DFT results

KRbAl2As2O (P-1) | DFT (r2SCAN) | energy of mixing from Rb2Al2As2O and K2Al2As2O in the C2/m structure 2.926 meV/atom